First-principles data

2H-CaGe2(11-20) slab, 4.0 Å slab; GGA-PBEsol; surface energy 0.8 J/m²